CH<sub>3</sub>CH(CH<sub>3</sub>)OH on acac-precovered Ru(0001) (2.5 acac/nm²), 1.59 nm² cell, acac: acetylacetonate
functional: rev-vdW-DF2
net Bader charge on the adsorbate: 0.02 e
work function change on adsorption: -0.18 eV
highest harmonic wavenumber of the adsorbate: 3025 cm-1